Computed values

When the reaction HfCp(NMe2)3 → Hf(C5H5)(NMe2)2* + NMe2* (HfCp(NMe2)3 = (cyclopentadienyl)tris(dimethylamido)hafnium) on bare a-HfO2 (cell footprint 1.19 nm²) is calculated with rev-vdW-DF2//r2SCAN+rVV10 (remark: r2SCAN+rVV10 missed its lab check on barriers; one patch of a glass that a learned potential made), the transition-state energy (relative to the separated reactants) is -2.29 eV.